amorphous WO3 with 4.1 OH/nm² (model of the native oxide on W), bis(ethylcyclopentadienyl)ruthenium adsorbed on a full inhibitor layer of acetic acid (bound by AcOH + OH* → C2H3O2* + H2O; 3.4 per nm²), A = 1.46 nm² per cell / transition-state theory on HSE06-D3(BJ)//r2SCAN+rVV10 (remark: not checked against measurements; its electronic state is in doubt; may be too low, as electrons probably enter the slab's coarsely sampled conduction band; one patch of a glass that a learned potential made; with estimated vibrations) / Arrhenius E_a for molecular desorption at 250 °C: 0.81 eV / lg(k_des/s⁻¹), molecular desorption, T = 150 °C: 8.5 / lg(k_des/s⁻¹), molecular desorption, T = 250 °C: 10.4 / lg(k_des/s⁻¹), molecular desorption, T = 350 °C: 11.6
bare (100) face of TiN, CF3C2H4SH adsorbed, A = 1.16 nm² per cell / transition-state theory on optB88-vdW//r2SCAN+rVV10 (remark: not checked against measurements) / Arrhenius E_a for molecular desorption at 250 °C: 0.87 eV / lg(k_des/s⁻¹), molecular desorption, T = 150 °C: 7.4 / lg(k_des/s⁻¹), molecular desorption, T = 250 °C: 9.4 / lg(k_des/s⁻¹), molecular desorption, T = 350 °C: 10.7 / lg(k_des/s⁻¹), molecular desorption, T = 450 °C: 11.7
a-HfO2 with a surface OH coverage of 6.7 per nm², (2,4-dimethylpentadienyl)(ethylcyclopentadienyl)ruthenium adsorbed, A = 1.19 nm² per cell / transition-state theory on optB88-vdW//r2SCAN+rVV10 (remark: not checked against measurements; one patch of a glass that a learned potential made) / Arrhenius E_a for molecular desorption at 250 °C: 1.37 eV / lg(k_des/s⁻¹), molecular desorption, T = 150 °C: 1.7 / lg(k_des/s⁻¹), molecular desorption, T = 250 °C: 4.8 / lg(k_des/s⁻¹), molecular desorption, T = 350 °C: 6.9 / lg(k_des/s⁻¹), molecular desorption, T = 450 °C: 8.4
bare Cu(111), (cyclopentadienyl)tris(dimethylamido)hafnium adsorbed on a full inhibitor layer of 1,3-dimethylimidazol-2-ylidene (bound by IMe → C5H7N2* + ½ H2; 3.4 per nm²), less one molecule per cell,, 1.48 nm² cell / transition-state theory on optB88-vdW//r2SCAN+rVV10 (remark: not checked against measurements; with estimated vibrations) / Arrhenius E_a for molecular desorption at 250 °C: 1.01 eV / lg(k_des/s⁻¹), molecular desorption, T = 150 °C: 7.1 / lg(k_des/s⁻¹), molecular desorption, T = 250 °C: 9.4 / lg(k_des/s⁻¹), molecular desorption, T = 350 °C: 11.0
a-SiO2 with a surface OH coverage of 4.1 per nm², Hf(NO3)4 adsorbed on a full inhibitor layer of acetic acid (bound by AcOH + OH* → C2H3O2* + H2O; 3.4 per nm²), A = 1.45 nm² per cell / transition-state theory on r2SCAN+rVV10 (remark: not checked against measurements; one patch of a glass that a learned potential made; the slab has a lower form; with estimated vibrations) / Arrhenius E_a for molecular desorption at 250 °C: 1.49 eV / log10 A (s⁻¹), molecular desorption, 250 °C: 20.5 / lg(k_des/s⁻¹), molecular desorption, T = 150 °C: 2.8 / lg(k_des/s⁻¹), molecular desorption, T = 250 °C: 6.2 / lg(k_des/s⁻¹), molecular desorption, T = 350 °C: 8.5
amorphous Al2O3 with 7.2 OH per nm², MoCl5 adsorbed on a full inhibitor layer of aniline (bound by aniline + OH* → C6H6N* + H2O; 4.5 per nm²), less one molecule per cell,, 1.11 nm² cell / transition-state theory on r2SCAN+rVV10 (remark: not checked against measurements; one patch of a glass that a learned potential made; the adsorbed precursor has a lower state, perhaps behind a barrier; the slab has a lower form; with estimated vibrations) / Arrhenius E_a for molecular desorption at 400 °C: 0.60 eV / log10 A (s⁻¹), molecular desorption, 400 °C: 16.5 / lg(k_des/s⁻¹), molecular desorption, T = 250 °C: 10.7 / lg(k_des/s⁻¹), molecular desorption, T = 400 °C: 12.0 / lg(k_des/s⁻¹), molecular desorption, T = 550 °C: 12.8
clean (110) surface of tungsten, MoCl5 adsorbed on a full inhibitor layer of isopropanol (bound by iPrOH → C3H7O* + ½ H2; 4.0 per nm²), A = 1.48 nm² per cell / transition-state theory on r2SCAN+rVV10 (remark: not checked against measurements; the inhibitors move aside, over an unknown barrier; with estimated vibrations) / Arrhenius E_a for molecular desorption at 400 °C: 4.90 eV / log10 A (s⁻¹), molecular desorption, 400 °C: 18.7 / lg(k_des/s⁻¹), molecular desorption, T = 250 °C: -28.6 / lg(k_des/s⁻¹), molecular desorption, T = 400 °C: -18.0 / lg(k_des/s⁻¹), molecular desorption, T = 550 °C: -11.4
clean (0001) surface of ruthenium, triethylaluminium adsorbed, A = 1.01 nm² per cell / transition-state theory on r2SCAN+rVV10 / Arrhenius E_a for molecular desorption at 250 °C: 2.95 eV / log10 A (s⁻¹), molecular desorption, 250 °C: 19.5 / lg(k_des/s⁻¹), molecular desorption, T = 150 °C: -15.7 / lg(k_des/s⁻¹), molecular desorption, T = 250 °C: -9.0 / lg(k_des/s⁻¹), molecular desorption, T = 350 °C: -4.4 / lg(k_des/s⁻¹), molecular desorption, T = 450 °C: -1.1